Pd2TlIn [Fm-3m, no. 225]; r²SCAN, for the best-conducting or the mean polarisation; ħω_p of the lowest plasmon (most conductive polarisation or polarisation average) 11.00 eV
Lu5Zn2N5 [I4/mmm, no. 139]; r²SCAN+rVV10, for the best-conducting or the mean polarisation; ħω_p of the lowest plasmon (most conductive polarisation or polarisation average) 17.06 eV
L12 YTl3; r²SCAN, for the best-conducting or the mean polarisation; ħω_p of the lowest plasmon (most conductive polarisation or polarisation average) 11.06 eV
MgPo6Te2 [P4/nmm, no. 129]; r²SCAN, for the best-conducting or the mean polarisation; ħω_p of the lowest plasmon (most conductive polarisation or polarisation average) 4.32 eV
Li2PtGe [F-43m, no. 216]; r²SCAN, for the best-conducting or the mean polarisation (remark: above a zero of ε1 at 2.97 eV that is too damped to count); ħω_p of the lowest plasmon (most conductive polarisation or polarisation average) 14.92 eV
KNa2Li2Bi4 [I4/mmm, no. 139]; r²SCAN+rVV10, for the best-conducting or the mean polarisation; ħω_p of the lowest plasmon (most conductive polarisation or polarisation average) 10.91 eV
Lu2Sc2NH4 [P-3m1], wavelength: 720, thickness: 10; PBE, for the best-conducting or the mean polarisation; ħω_p of the lowest plasmon (most conductive polarisation or polarisation average) 9.97 eV
Mg2AgZn3 [P63/mmc, no. 194]; r²SCAN, for the best-conducting or the mean polarisation; ħω_p of the lowest plasmon (most conductive polarisation or polarisation average) 11.76 eV
LiMgPdSi [F-43m, no. 216]; r²SCAN, for the best-conducting or the mean polarisation; ħω_p of the lowest plasmon (most conductive polarisation or polarisation average) 2.11 eV
Hf3InC [Pm-3m, no. 221], wavelength: 633, thickness: 10; PBEsol, for the best-conducting or the mean polarisation; ħω_p of the lowest plasmon (most conductive polarisation or polarisation average) 16.59 eV
PtInGa [F-43m, no. 216]; r²SCAN, for the best-conducting or the mean polarisation (remark: above a zero of ε1 at 2.69 eV that is too damped to count); ħω_p of the lowest plasmon (most conductive polarisation or polarisation average) 13.79 eV
Sc2Cd6SnC [R-3m, no. 166], wavelength: 600, thickness: 10; PBEsol, for the best-conducting or the mean polarisation; ħω_p of the lowest plasmon (most conductive polarisation or polarisation average) 8.80 eV
Na6HCl3 [P4mm, no. 99]; r²SCAN, for the best-conducting or the mean polarisation; ħω_p of the lowest plasmon (most conductive polarisation or polarisation average) 1.37 eV
SrTlPb2 [P4/mmm, no. 123], wavelength: 532, thickness: 10; PBEsol, for the best-conducting or the mean polarisation; ħω_p of the lowest plasmon (most conductive polarisation or polarisation average) 10.76 eV
TaVP [Pnma, no. 62], wavelength: 450, thickness: 10; PBEsol, for the best-conducting or the mean polarisation; ħω_p of the lowest plasmon (most conductive polarisation or polarisation average) 22.15 eV
Li2PdPt [P-6m2, no. 187]; r²SCAN, for the best-conducting or the mean polarisation; ħω_p of the lowest plasmon (most conductive polarisation or polarisation average) 9.76 eV
BaMg3Al2 [P6/mmm, no. 191], wavelength: 250, thickness: 10; PBEsol, for the best-conducting or the mean polarisation; ħω_p of the lowest plasmon (most conductive polarisation or polarisation average) 10.19 eV
Li2PtSb [F-43m], wavelength: 633, thickness: 10; PBEsol, for the best-conducting or the mean polarisation; ħω_p of the lowest plasmon (most conductive polarisation or polarisation average) 1.98 eV
CaYPd4Au2 [P4/mmm], wavelength: 633, thickness: 10; r²SCAN, for the best-conducting or the mean polarisation; ħω_p of the lowest plasmon (most conductive polarisation or polarisation average) 8.78 eV
tetragonal HgO; r²SCAN+rVV10, for the best-conducting or the mean polarisation; ħω_p of the lowest plasmon (most conductive polarisation or polarisation average) 0.93 eV
SrCd5Zn2 [Immm, no. 71]; r²SCAN, for the best-conducting or the mean polarisation; ħω_p of the lowest plasmon (most conductive polarisation or polarisation average) 9.34 eV
Ti2SnSb3 [Fmm2]; r²SCAN, for the best-conducting or the mean polarisation; ħω_p of the lowest plasmon (most conductive polarisation or polarisation average) 17.01 eV
HgTi2Si2N5 [R-3m, no. 166], wavelength: 633, thickness: 10; PBEsol, for the best-conducting or the mean polarisation; ħω_p of the lowest plasmon (most conductive polarisation or polarisation average) 14.36 eV
Mg2Pd2Sn [R-3m, no. 166], wavelength: 633, thickness: 10; PBEsol, for the best-conducting or the mean polarisation (remark: above a zero of ε1 at 2.23 eV that is too damped to count); ħω_p of the lowest plasmon (most conductive polarisation or polarisation average) 13.46 eV
ScMg2Ga2Al5 [Cmmm, no. 65]; r²SCAN, for the best-conducting or the mean polarisation (remark: above a zero of ε1 at 1.78 eV that is too damped to count); ħω_p of the lowest plasmon (most conductive polarisation or polarisation average) 14.68 eV
CsCu12Se12 [Fmmm]; r²SCAN+rVV10, for the best-conducting or the mean polarisation; ħω_p of the lowest plasmon (most conductive polarisation or polarisation average) 2.08 eV
BaPt2Cd2 [I4/mmm, no. 139]; r²SCAN, for the best-conducting or the mean polarisation; ħω_p of the lowest plasmon (most conductive polarisation or polarisation average) 5.91 eV
CuAs2 [Pa-3, no. 205]; r²SCAN, for the best-conducting or the mean polarisation; ħω_p of the lowest plasmon (most conductive polarisation or polarisation average) 19.69 eV
CaMgPb2 [Fm-3m, no. 225]; r²SCAN, for the best-conducting or the mean polarisation (remark: above a zero of ε1 at 3.05 eV that is too damped to count); ħω_p of the lowest plasmon (most conductive polarisation or polarisation average) 12.63 eV
TaW2Te6 [Cm], wavelength: 633, thickness: 10; r²SCAN, for the best-conducting or the mean polarisation; ħω_p of the lowest plasmon (most conductive polarisation or polarisation average) 0.63 eV
Sc4Zr4Pt7Cu [P-43m, no. 215], wavelength: 633, thickness: 10; PBEsol, for the best-conducting or the mean polarisation (remark: above a zero of ε1 at 2.58 eV that is too damped to count); ħω_p of the lowest plasmon (most conductive polarisation or polarisation average) 12.49 eV
BaGe5 [Imma, no. 74]; r²SCAN, for the best-conducting or the mean polarisation; ħω_p of the lowest plasmon (most conductive polarisation or polarisation average) 12.92 eV